## SrCa2PbO in P4/mmm
PBEsol results
remark: doubtful: the cell and its end members may not have kept one structure
Sr3PbO–Ca3PbO mixing energy (Pm-3m endmembers as reference): 21.59 meV/atom

## Sr2CaPbO in P4/mmm
WC results
remark: doubtful: the cell and its end members may not have kept one structure
Sr3PbO–Ca3PbO mixing energy (Pm-3m endmembers as reference): 17.64 meV/atom